Simulation summary

N on O's site next to N on O's site in monoclinic HfO2 in P21/c (charge +3, spin 1/2, on the O site with 3 Hf at a mean 2.08 Å and the O site with 3 Hf at a mean 2.08 Å, about C1 symmetry, nucleus: Hf with 5 O at 2.00 to 2.11 Å and 2 N at 2.28 to 2.33 Å, 2.28 Å from the atom with the most spin) was studied in DD-PBE0 on HSE06 geometries (remark: the isotropic part lacks core polarization), where its Hf-177 isotropic HFCC equals -26.2 MHz and its ¹⁷⁷Hf anisotropic hyperfine parameter b (A∥ = a + 2b) equals 10.3 MHz.